Calculated properties

According to r2SCAN+rVV10, a cluster of 4 In atoms on a single layer of 1T-PtSe2 (lowest form found, unreacted with the surface) (remark: this method missed its lab check) has an energy gain per atom on clustering of isolated adatoms (positive if clustering is favourable) of 0.16 eV, a detachment energy of one atom to an isolated adatom of 0.41 eV, a binding energy per atom relative to free atoms (positive = bound) of 1.98 eV and a binding energy relative to separate adsorbed clusters of 2 and 2 atoms (positive if bound) of 0.61 eV.
At the rev-vdW-DF2 level, a supported Re_3 cluster on bare MgO(100) (lowest form found, unreacted with the surface) (remark: the same calculation in r2SCAN+rVV10 missed its lab check) shows an energy gain per atom on clustering of isolated adatoms (positive if clustering is favourable) of 2.69 eV, a detachment energy of one atom to an isolated adatom of 4.02 eV, an energy per metal atom referenced to the bulk phase of the metal of 4.44 eV and a binding energy per atom relative to free atoms (positive = bound) of 3.65 eV.
At the RPBE level, a 4-atom Nb cluster on Ta(110) (lowest form found, unreacted with the surface) (remark: the same calculation in r2SCAN+rVV10 missed its lab check) shows an energy gain per atom on clustering of isolated adatoms (positive if clustering is favourable) of 0.57 eV, a detachment energy of one atom to an isolated adatom of 0.85 eV, an energy per metal atom referenced to the bulk phase of the metal of 0.37 eV, a binding energy per atom relative to free atoms (positive = bound) of 6.02 eV and a binding energy relative to separate adsorbed clusters of 2 and 2 atoms (positive if bound) of 0.90 eV.
At the rev-vdW-DF2 level, Nb2 cluster adsorbed on graphene (lowest form found, unreacted with the surface) (remark: the same calculation in r2SCAN+rVV10 missed its lab check) shows an energy gain per atom on clustering of isolated adatoms (positive if clustering is favourable) of 1.59 eV, a detachment energy of one atom to an isolated adatom of 3.18 eV and an energy per metal atom referenced to the bulk phase of the metal of 4.08 eV.
At the HSE06+D3(BJ)//r2SCAN+rVV10 level, a 2-atom Mo cluster on bare monoclinic WO3(001) (lowest form found, unreacted with the surface) (remark: the same calculation in r2SCAN+rVV10 missed its lab check; an atom lies within the surface; may include a change of the surface itself; rests on an intact structure that is metastable against reacting with the surface) shows an energy gain per atom on clustering of isolated adatoms (positive if clustering is favourable) of -0.35 eV and a detachment energy of one atom to an isolated adatom of -0.69 eV.
According to DFT (PBEsol), a cluster of 2 Zn atoms on adsorbate-free Si(100) in the p(2×2) buckled-dimer reconstruction (lowest form found, unreacted with the surface) (remark: the same calculation in r2SCAN+rVV10 missed its lab check) has an energy gain per atom on clustering of isolated adatoms (positive if clustering is favourable) of 0.08 eV, a detachment energy of one atom to an isolated adatom of 0.17 eV, an energy per metal atom referenced to the bulk phase of the metal of 0.11 eV and a binding energy per atom relative to free atoms (positive = bound) of 1.47 eV.
According to r2SCAN+rVV10, manganese cluster containing 2 atoms, supported on aluminum(111) (lowest form found, unreacted with the surface) (remark: this method missed its lab check; rests on an intact structure that is metastable against reacting with the surface; its magnetic state differs between methods) has an energy gain per atom on clustering of isolated adatoms (positive if clustering is favourable) of 0.22 eV, a detachment energy of one atom to an isolated adatom of 0.44 eV and a binding energy per atom relative to free atoms (positive = bound) of 2.36 eV.
At the r2SCAN+rVV10 level, a 3-atom manganese cluster on the bare (001) face of β-Mo2N (lowest form found, unreacted with the surface) (remark: this method missed its lab check; rests on an intact structure that is metastable against reacting with the surface; the slab's magnetism may be an artefact) shows an energy gain per atom on clustering of isolated adatoms (positive if clustering is favourable) of 0.28 eV, a detachment energy of one atom to an isolated adatom of 0.52 eV and a binding energy per atom relative to free atoms (positive = bound) of 3.13 eV.
At the rev-vdW-DF2 level, a 4-atom indium cluster on the bare (0001) face of β-Si3N4 (lowest form found, unreacted with the surface) (remark: the same calculation in r2SCAN+rVV10 missed its lab check; the surface is metastable, as it has a lower form) shows an energy gain per atom on clustering of isolated adatoms (positive if clustering is favourable) of 0.18 eV, a detachment energy of one atom to an isolated adatom of 0.63 eV, a binding energy per atom relative to free atoms (positive = bound) of 3.07 eV and a binding energy relative to separate adsorbed clusters of 2 and 2 atoms (positive if bound) of -0.39 eV.
According to r2SCAN+rVV10, a 3-atom Mg cluster on monolayer 1T-HfS2 (lowest form found, unreacted with the surface) (remark: this method missed its lab check) has an energy gain per atom on clustering of isolated adatoms (positive if clustering is favourable) of -0.15 eV, an energy per metal atom referenced to the bulk phase of the metal of 0.45 eV and a binding energy per atom relative to free atoms (positive = bound) of 1.37 eV.
According to HSE06+D3(BJ)//r2SCAN+rVV10, a 6-atom Sn cluster on monolayer WS2 (lowest form found, unreacted with the surface) (remark: the same calculation in r2SCAN+rVV10 missed its lab check) has an energy gain per atom on clustering of isolated adatoms (positive if clustering is favourable) of 1.65 eV, a binding energy per atom relative to free atoms (positive = bound) of 2.86 eV and a binding energy relative to separate adsorbed clusters of 4 and 2 atoms (positive if bound) of 2.44 eV.
At the DFT (PBEsol) level, the clean m-ZrO2(-111) surface with an adsorbed Co_6 cluster (lowest form found, unreacted with the surface) (remark: the same calculation in r2SCAN+rVV10 missed its lab check; rests on an intact structure that is metastable against reacting with the surface) shows an energy gain per atom on clustering of isolated adatoms (positive if clustering is favourable) of 1.87 eV and a detachment energy of one atom to an isolated adatom of 2.22 eV.
According to DFT (PBEsol), a 3-atom In cluster on bare RuO2(110) (lowest form found, unreacted with the surface) (remark: the same calculation in r2SCAN+rVV10 missed its lab check; the slab's magnetism may be an artefact) has an energy gain per atom on clustering of isolated adatoms (positive if clustering is favourable) of -0.02 eV, a detachment energy of one atom to an isolated adatom of -0.10 eV and a binding energy per atom relative to free atoms (positive = bound) of 3.06 eV.
According to RPBE, a 4-atom Sb cluster on TiN(111), with a full layer of F in the places of the next N (lowest form found, unreacted with the surface) (remark: the same calculation in r2SCAN+rVV10 missed its lab check; rests on an intact structure that is metastable against reacting with the surface; an idealized termination) has an energy gain per atom on clustering of isolated adatoms (positive if clustering is favourable) of 2.13 eV and a detachment energy of one atom to an isolated adatom of 3.58 eV.
At the HSE06+D3(BJ)//r2SCAN+rVV10 level, a 2-atom W cluster on the hydroxylated m-HfO2 (-111) surface, with terminal and bridging OH coverages of 2.3 and 2.3 nm⁻² (lowest form found, unreacted with the surface) (remark: the same calculation in r2SCAN+rVV10 missed its lab check; rests on an intact structure that is metastable against reacting with the surface) shows an energy gain per atom on clustering of isolated adatoms (positive if clustering is favourable) of 1.22 eV, a detachment energy of one atom to an isolated adatom of 2.43 eV and a binding energy per atom relative to free atoms (positive = bound) of 3.55 eV.
According to DFT (PBEsol), Mn_3 cluster on 1L-MoSe2 (lowest form found, unreacted with the surface) (remark: the same calculation in r2SCAN+rVV10 missed its lab check; rests on an intact structure that is metastable against reacting with the surface) has an energy gain per atom on clustering of isolated adatoms (positive if clustering is favourable) of 0.81 eV, a detachment energy of one atom to an isolated adatom of 1.66 eV and a binding energy per atom relative to free atoms (positive = bound) of 1.91 eV.